Computed values

compound & symmetry & system & theory & volume [Å³/atom] \\
\hline
Ge$_4$SiC$_3$ & Pmm2 & at 8 GPa & GFN1-xTB (tight binding) & 16.5 \\
carbon ditelluride (CTe$_2$) & Cmce & at 2 GPa & DFT (LDA) & 24.7 \\
K$_2$Cu & P6/mmm & - & DFT-r2SCAN & 35.9 \\
Cu2HgSnTe4 & Ama2 & - & BLYP & 33.2 \\